Simulation summary

crystal	case	method	remark	result
Ge replacing Ga, plus added H, near the interface of an amorphous Al2O3 layer on amorphous InGa3Zn2O8	2.1 Å into the amorphous InGa3Zn2O8 from interface 1	r²SCAN	one site in one model; one charge is only metastable; the glass itself may hold the carrier; includes a wider rearrangement of the stack; the same calculation in HSE06 missed its lab check	+2/+1 trap level above the valence band edge of amorphous InGa3Zn2O8 2.60 eV; +2/0 trap level above the valence band edge of amorphous InGa3Zn2O8 1.94 eV
an O vacancy with added N near the interface of amorphous HfO2 on amorphous InGa3Zn2O8	0.2 Å into the amorphous HfO2 from interface 1	TASK	one site in one model; a metastable level in HSE06; the glass itself may hold the carrier; includes a wider rearrangement of the stack; its depth differs with its charge; the same calculation in HSE06 missed its lab check	+1/0 trap level above the valence band edge of amorphous InGa3Zn2O8 2.61 eV